Simulation summary

Q: What does DD-RSH-CAM give for silver in an interstitial position in stibnite diantimony trisulfide?
A: The nearest-neighbor Ag-S distance (charge state +3) is 2.49 Å, the nearest-neighbor Ag-S distance (charge state +1) is 2.40 Å and the nearest-neighbor Ag-S distance (charge state -1) is 2.52 Å.